Computed values

Sc3BiSbTe in P2/m, m/n superlattice, m = 1, n = 1 by r²SCAN → average distance d_avg from Sb to the 6 nearest atoms 2.933 Å, average distance d_avg from Bi to the 6 nearest atoms 2.959 Å
Cs2BiSbTe4 in Pm, m/n superlattice, m = 2, n = 2 by HSE06 → average distance d_avg from Sb to the 6 nearest atoms 3.100 Å, average distance d_avg from Bi to the 6 nearest atoms 3.158 Å